| Formula | Symmetry | System | Functional | Theoretical band gap [eV] |
|---|---|---|---|---|
| Au2Mn | C2/m, no. 12 | - | r²SCAN | 0.0 |
| AlGaTa16 | C2/m, no. 12 | under 5 GPa pressure | PBEsol | 0.0 |